Computed values

monoclinic InB<sub>5</sub>N<sub>3</sub>Sb<sub>3</sub> (C2, no. 5) / PBE+D3(BJ) / m<sub>e</sub>* 0.46 m0
hexagonal K<sub>6</sub>HgTe<sub>4</sub> (P6<sub>3</sub>mc, no. 186) / PBE+D3(BJ) / m<sub>e</sub>* 0.28 m0
Si5Ge3 (P-43m), +2.4% biaxial strain in the (111) plane / GLLB-SC (remark: doubtful) / m<sub>e</sub>* 0.33 m0
orthorhombic FePI (Pmn2<sub>1</sub>, no. 31) / PBE / m<sub>e</sub>* 1.60 m0
monoclinic NaLiAl<sub>2</sub>O<sub>4</sub> (Pc, no. 7) / TPSS / m<sub>e</sub>* 0.44 m0
Mo<sub>2</sub>SeS<sub>3</sub>, nanosheet / GFN1-xTB (tight binding) / m<sub>e</sub>* 0.55 m0
monoclinic K<sub>2</sub>MgHfO<sub>4</sub> (C2/m, no. 12), uniaxial strain ε = +2% along [001] / GLLB-SC / m<sub>e</sub>* 1.01 m0
rhombohedral Li<sub>2</sub>GeTeO<sub>6</sub> (R3, no. 146), +2% (0001) biaxial strain / LAK / m<sub>e</sub>* 0.54 m0